Task: estimate the DD-RSH-CAM result for a Ru-for-C substitution in 4H-carborundum (on the 2a site with 4 Si neighbours at a mean 1.89 Å).
Answer: distance from the Ru atom to its nearest neighbour, Si (charge +2) 2.21 Å, displacement of the Ru atom from the lattice site (charge +2) 0.88 Å, distance from the Ru atom to its nearest neighbour, Si (charge +1) 2.21 Å, displacement of the Ru atom from the lattice site (charge +1) 0.61 Å, distance from the Ru atom to its nearest neighbour, Si (charge 0) 2.15 Å and displacement of the Ru atom from the lattice site (charge 0) 0.10 Å